Calculated properties

crystal; system; theory; remark; shortest Rh–Rh bond length [Å]; longest Rh–Rh bond [Å]; Rh–N(ads) bond length [Å]; Rh–Si(ads) bond length [Å]
uncovered (111) face of rhodium; "surface Rh atom (bonded to 9 Rh, and to N and Si of the adsorbate; 0.1 Å above the adsorbate-free surface's top heavy atom) beside reacted SiH(NMe2)3 (split into C6H18N3Si (on Rh) and H (on Rh)), coverage 1.01 per nm²"; r2SCAN+rVV10; other products may be lower; 2.65; 2.78; 2.17; 2.64